First-principles data

MACE-MPA-0 (machine-learned potential) gives Zn₃Cd₃SnGe₅As₁₂ [P1, #1] an average volume per atom of 25.4 Å³ per atom.